Calculated properties

At the DFT (r2SCAN) level, Sn₂PdHf₆ (P-62m, #189) (remark: metallic, and in good metals electrons carry most of the heat) shows a bulk over shear modulus of 2.09, a longitudinal sound speed of 4.16 km/s, a transverse sound speed of 2.25 km/s, a mean sound speed of 2.51 km/s, a Debye temperature of 270 K and a minimum lattice thermal conductivity of 0.63 W/(m K).

According to DFT (r2SCAN), NbRhCuIn (F-43m) has an electrons per atom (filled shells, Nb 4d) of 4.3, a band centre from the valence band top (filled shells, Nb 4d) of -2.39 eV, an electrons per atom (filled shells, Rh 4d) of 8.3, a band centre from the valence band top (filled shells, Rh 4d) of -2.79 eV, an electrons per atom (filled shells, Cu 3d) of 9.7 and a band centre from the valence band top (filled shells, Cu 3d) of -3.05 eV.

According to DFT (r2SCAN), Ru₄PrB₄ (I4₁/acd, #142) has a unscreened plasma energy of free electrons of 2.32 eV, a least unscreened plasma energy over polarisations of 1.59 eV, a lowest plasmon of 18.95 eV, a sunlight absorbed by an opaque piece of 44 %, a daylight through a 10 nm film of 17 % and a width of hyperbolic range of 0.00 eV.

According to DFT (r2SCAN), SnRh₆Ta (P4/mmm, #123) has an interband ε2 (0.5 eV) of 59, an interband ε2 (0.75 eV) of 47, an interband ε2 (1 eV) of 51, an interband ε2 (1.25 eV) of 46, an interband ε2 (1.5 eV) of 42 and an interband ε2 (2 eV) of 32.

At the hybrid DFT (HSE06) level, C₁₄H₁₁DyN₂O₁₁ (P-1, #2) (remark: 4f levels left out) shows a theoretical band gap of 3.8 eV.

According to r²SCAN+rVV10, C₁₄H₁₀BrF₃O₄ (P-1, #2) has a hole mass (at 13° from [110]) of 9.2 m_e, a hole mass (at 20° from [1−10]) of 20 m_e and a hole mass (at 5° from the normal to the ab plane) of 35 m_e.

At the DFT (r2SCAN) level, Pt₃La₂Ca₂ (R-3m, #166) shows a volume of 26 Å³/atom.

At the hybrid DFT (HSE06) level, VNiRb₂S₄ (Fddd, #70) shows a theoretical band gap of 1.9 eV.

According to DFT (r2SCAN), Pt₂Ni₂Mo (C2/m, #12) has a bulk modulus of 265 GPa.

At the DFT (r2SCAN) level, UAc₂As₂N₂ (C2/m, #12) shows a field gradient Vzz (Ac) of 14.5 ×10²¹ V/m², a field gradient's asymmetry (Ac) of 0.42, a field gradient Vzz (U) of 26.7 ×10²¹ V/m², a field gradient's asymmetry (U) of 0.54, a field gradient Vzz (As) of 1.82 ×10²¹ V/m² and a field gradient's asymmetry (As) of 0.79.

According to r²SCAN+rVV10, Tm₂CBrCl (P3m1, #156) (remark: 4f levels left out) has an energy above hull of 2 meV/atom and a density of 7.18 g/cm³.

According to DFT (r2SCAN), α-AgSO₄ (C2/c, #15) has a mean Bader charge (Ag) of 1.15 e, a mean Bader charge (S) of 4.05 e and a mean Bader charge (O) of -1.30 e.

At the DFT (r2SCAN) level, ZnCu₄Ni₃ (C2/m, #12) shows an energy of formation of 0.0 eV/atom.

According to DFT (r2SCAN), PtCo₂ (Immm, #71) has a sizes of spin moments (with spin-orbit coupling, Co) of 2.08 μB, a sizes of spin moments (with spin-orbit coupling, Pt) of 0.41 μB and a net spin moment (with spin-orbit coupling) of 4.31 μB per formula unit.

According to r²SCAN+rVV10, HgS (P6₃/m, #176) has a mean Bader basin volume (Hg) of 27.1 Å³ and a mean Bader basin volume (S) of 27.8 Å³.

At the hybrid DFT (HSE06) level, AuSbS₃ (P2₁/c, #14) shows a theoretical band gap of 1.4 eV.